Simulation summary

When a surface Si atom (bonded to 4 Ni and Si, and to N of the adsorbate; 0.2 Å above the adsorbate-free surface's top heavy atom) beside intact adsorbed SiMe3(NHSiMe3) on clean (010)-oriented NiSi surface (Pnma convention, b shorter than a and c) (adsorption density 0.44 nm⁻²) is calculated with r²SCAN+rVV10 (remark: the thin slab distorts; the surface is metastable, as it has a lower form; at best metastable, as a reacted form is lower), the d_min(Si–Ni) is 2.27 Å, the longest Si–Ni bond is 2.43 Å, the d_Si-Si is 2.51 Å and the bond length between surface Si and adsorbate N is 2.03 Å.